Simulation summary

DFT (r2SCAN) gives Al₄IrLu₂Ni (space group Amm2, orthorhombic) a longest distance from Ni to its first shell of neighbours of 3.006 Å. DFT-PBEsol gives K₂O₆PoZr (space group Fm3̄m, cubic) (remark: doubtful) a mean electronic relative permittivity of 5.373 and a long-wavelength refractive index (mean over directions) of 2.318. DFT (r2SCAN) gives C₁₂H₈AgN₅Te₃ (space group C2, monoclinic) a hole mass (harmonic mean over directions) of 0.673 m_e. MACE-MPA-0 (machine-learned potential) predicts that Mn₇Pd₉ (space group I4/mmm, tetragonal) (remark: doubtful: it relaxed to a cell whose proportions differ from the given one's by over 8%) has a formation energy of -0.26 eV per atom. RS-DDH gives MnC₁₈N₅H₁₆O₄ (space group P1̄, triclinic) (uniaxial strain ε = +3% along [001]) a largest spin moment on one atom of 3.451 μB. EAM (force field) gives Mo₃NiZr₂ (space group R3̄m, rhombohedral) (remark: doubtful: it relaxed to a cell whose proportions differ from the given one's by over 8%) an elastic constant C44 of 76.10 GPa, a Poisson's ratio (Hill average) of 0.328, a longitudinal speed of sound in a polycrystal of 5.840 km/s, a transverse speed of sound in a polycrystal of 2.958 km/s and an elastic Debye temperature of 382.0 K. DFT (r2SCAN) predicts that Fr₂H₆Sn (space group P3̄m1, trigonal) has a calculated smallest direct gap of 1.835 eV. HISS gives Ag₄CuZn₄ (space group I4/mmm, tetragonal) a calculated band gap of 0.00 eV. DFT-PBEsol gives GeSi₁₃ (space group Cm, monoclinic) (uniaxial [010] strain of +1.6%, laterally clamped) a mean electron effective mass of 0.27 electron masses. Stillinger-Weber (force field) gives Cd₈S₃SeTe₄ (space group C2, monoclinic) a volume of 29.5 Å³ per atom. DFT (r2SCAN) gives B₂GaLaO₆ (space group R3̄, rhombohedral) (with the lattice vectors of YGaB₂O₆) a bulk modulus of 217 GPa. DFT (LDA) predicts that Cl₆GaTl (space group C2, monoclinic) (remark: doubtful) has a hole mass (harmonic mean over directions) of 1.479 m_e. DFT-PBEsol gives Ni5Cu (space group P-6m2) (-1.5% biaxial strain in the (0001) plane) a strain normal to the (0001) plane of 1.021 %. GLLB-SC predicts that CdSb₂Sr₂ (space group Cmc2₁, orthorhombic) has a calculated smallest direct gap of 1.361 eV. DFT (LDA) predicts that Y5LiIn4 (space group P4/mmm) has a density of states within about 0.2 eV of the Fermi level of 0.738 states/eV per atom. DFT (r2SCAN) gives Ba₂BiO₆Ta (space group Amm2, orthorhombic) a lattice constant a of 8.327 Å, a lattice constant b of 6.335 Å, a lattice constant c of 6.409 Å, a density of 7.471 g/cm³ and a mean distance to the nearest neighbour of 2.147 Å. hybrid DFT (HSE06) predicts that Se₅Sn₆ (space group C2/m, monoclinic) has a calculated band gap of 0.00 eV. r²SCAN+rVV10 predicts that α-MoNiO₄ (+2.4% equibiaxial strain in (100)) (remark: doubtful) has a mean electron effective mass of 1.92 electron masses. DFT (r2SCAN) gives Al₃As₅In₄P₂ (space group R3m, rhombohedral) a calculated smallest direct gap of 0.949 eV. DFT (r2SCAN) gives InLaNi₄ (space group Cmmm, orthorhombic) a density of states within about 0.2 eV of the Fermi level of 0.610 states/eV per atom. SevenNet-l3i5 (machine-learned potential) predicts that Ag₃CdTi₄Zr₄ (space group I4mm, tetragonal) has a shear modulus (Hill average) of 28.47 GPa, a Young's modulus (Hill average) of 78.26 GPa, an elastic constant C11 of 136.1 GPa, an elastic constant C12 of 69.81 GPa, an elastic constant C13 of 96.05 GPa and an elastic constant C33 of 156.0 GPa. DFT-PBEsol predicts that Br₂ClCs₂Hg₂I₃ (space group Pm, monoclinic) (uniaxial strain ε = +0.8% along [001]) has a volume of 43.5 Å³ per atom. DFT (LDA) predicts that BMg₂Pt₄ (space group Cmmm, orthorhombic) (-3% (001) biaxial strain, out-of-plane dimension fixed) has a density of states within about 0.2 eV of the Fermi level of 0.291 states/eV per atom. SevenNet-0 (machine-learned potential) predicts that O₃SSn (space group P2₁/m, monoclinic) has a lowest optical phonon at the zone centre (negative if imaginary) of 54.68 cm⁻¹. PBEsol+DMFT predicts that ZrTi2N3 (space group I4/mmm) (-2.25% uniaxial strain along [110], other dimensions held) has a calculated band gap of 0.00 eV. OFR2 gives FeAuPdMn (space group I-4m2) a net magnetic moment of 0.23 μB per atom. MS-PBEl predicts that CsN₄RbV₂ (space group F4̄3m, cubic) (-2.4% equibiaxial strain in (001)) has a volume of 18.0 Å³ per atom. DFT (r2SCAN) predicts that MnNiO₆Sc₂ (space group P2₁/c, monoclinic) has a volume of 9.8 Å³ per atom. GW (G₀W₀@PBE) gives BrCl₂Rb₃ (space group P3̄m1, trigonal) (with the lattice vectors of K₃Cl₂Br) a calculated smallest direct gap of 7.564 eV. r²SCAN+rVV10 predicts that CaCo₄Mg (space group F4̄3m, cubic) has a density of states within about 0.2 eV of the Fermi level of 0.765 states/eV per atom, a spin polarisation near the Fermi level of -71.85 % and a largest spin moment on one atom of 1.710 μB. hybrid DFT (HSE06) gives C₂Ge₂TiW₃ (space group P3m1, trigonal) an elastic constant C33 of 330.4 GPa, an elastic constant C44 of 168.2 GPa, a Poisson's ratio (Hill average) of 0.308, a longitudinal speed of sound in a polycrystal of 5.540 km/s, a transverse speed of sound in a polycrystal of 2.915 km/s and an elastic Debye temperature of 411.5 K. PBEsol+SOC predicts that F₃MnTl (space group Pm3̄m, cubic) (uniaxial strain ε = -2% along [001]) has a net magnetic moment of 0.00 μB per atom.